At the RPBE//rev-vdW-DF2 level, the reaction Co(tmeda)* → Co(CH3N(CH2)CH2CH2N(CH3)CH3)* + H* on Al/Co-terminated CoAl(110) precovered with 5.5 AlCl per nm² (0.91 nm² cell, tmeda: tetramethylethylenediamine) (remark: it binds differently on the clean surface) shows a transition-state energy relative to that on the clean surface, both referenced to the gas phase of 1.45 eV.